- Ca<sub>9</sub>Ag in Cmcm, No. 63: DFT-PBE volume 39 Å^3/atom
- CoPtF<sub>6</sub> in R-3, No. 148: DFT (r2SCAN) largest local moment 2.61 μB, magnetic polarization J 0.36 T, energy advantage of parallel spin alignment over the best alternative arrangement 2 meV per magnetic atom